Calculated properties

r2SCAN run on AuMg3Pd2Y3 (P-62m), (10-10) face, 19.3 Å film finished: surface energy σ = 1.21 J m⁻²
optPBE-vdW run on AuBi2K5 (R-3m), neutral K-on-Au antisite defect, 32-atom cell, from the pure elements (remark: doubtful: it includes the strain energy of another functional's geometry) finished: defect formation energy = 1.55 eV
r2SCAN run on CdMgS2Se4Zn4 (P1) finished: volume per atom = 23.1 Å3/atom
PET-OMAD-S (machine-learned potential) run on Sc4HfCu5 (P4/mmm) finished: K0 = 95 GPa